DFT results

RPBE on r2SCAN geometries predicts that Ta substituted at the Pd position in non-crystalline Pd₈₀Si₂₀ (averaged over the different sites) (remark: not checked against measurements; a learned potential made the glass; sites were chosen for an easy hop of the host's atom) has a barrier to hop into a neighbouring Pd vacancy of 0.46 eV.